When the (110) surface of MgHfNiCu [F-43m] (6.6 Å film) is calculated with SG4, the density of states within about 0.2 eV of the Fermi level is 0.606 states/eV per atom.

We ran DFT (LDA) on the (110) face of HfFeRhAl [F4̄3m] (t_film = 10.8 Å) and found that its density of states within about 0.2 eV of the Fermi level is 0.676 states/eV per atom, its spin polarisation near the Fermi level is -33.44 % and its largest spin moment on one atom is 1.415 μB.

When the (100) face of BaPt₄Si₄ [I4/m] (t_film = 8.4 Å) is calculated with DFT (r2SCAN), the density of states within about 0.2 eV of the Fermi level is 0.319 states/eV per atom.

When the (110) surface of Sr2CaMg3 [P4/mmm] (11.5 Å film) is calculated with DFT (LDA), the density of states within about 0.2 eV of the Fermi level is 0.988 states/eV per atom.

We ran DFT (PBEsol) on the (100) face of TbNi₂P₂ [I4/mmm] (t_film = 3.8 Å) and found that its density of states within about 0.2 eV of the Fermi level is 1.983 states/eV per atom, its spin polarisation near the Fermi level is -73.62 % and its largest spin moment on one atom is 5.717 μB.

We ran hybrid DFT (HSE06) on the (001) face of CaIrGaAl [C2/m] (t_film = 14.2 Å) and found that its density of states within about 0.2 eV of the Fermi level is 0.316 states/eV per atom.

When the (010) face of SrCaAg₃ [Cmcm] (t_film = 13.9 Å) is calculated with PBEsol+D3(BJ), the density of states within about 0.2 eV of the Fermi level is 0.558 states/eV per atom.

When Ti2Ir3Sn2 [R3m] is calculated with hybrid DFT (HSE06), the density of states within about 0.2 eV of the Fermi level is 0.859 states/eV per atom.

We ran HSE06+D3(BJ) on a two-dimensional structure of BiSb₂Te₄ [R3̄m] (2-layer slab) and found that its density of states within about 0.2 eV of the Fermi level is 0.378 states/eV per atom.

We ran DFT (PBEsol) on the (101̄1) face of Au₃Cu [P6₃/mmc] (t_film = 10.1 Å) and found that its density of states within about 0.2 eV of the Fermi level is 0.293 states/eV per atom.

We ran DFT (PBEsol) on Ta₂WMoP₄ [P6̄m2] and found that its density of states within about 0.2 eV of the Fermi level is 0.442 states/eV per atom, its shear modulus (Hill average) is 140.0 GPa, its Young's modulus (Hill average) is 349.2 GPa, its elastic constant C11 is 338.0 GPa, its elastic constant C12 is 129.5 GPa and its elastic constant C13 is 177.6 GPa.

When the (112̄0) face of Rh₂Co₅Ni [R3m] (t_film = 5.1 Å) is calculated with DFT (PBEsol), the density of states within about 0.2 eV of the Fermi level is 1.271 states/eV per atom, the spin polarisation near the Fermi level is -51.89 % and the largest spin moment on one atom is 1.990 μB.